Calculated properties

Mg2HgS3 [Fdd2], Sb substituting for Hg, 1 in 4; r2SCAN+D3(BJ)-ATM; net spin moment of the cell: 1 μB; largest spin moment on one atom: 0.312 μB